DFT results

At the r2SCAN+U level, MgCrP2O7 in P-1 shows an E_form of -2.61 eV/atom.